At the PET-MAD-S 1.6+D3(BJ) (machine-learned potential) level, Br2HY (space group P63/mmc, #194) shows an average volume per atom of 22.0 A^3/atom.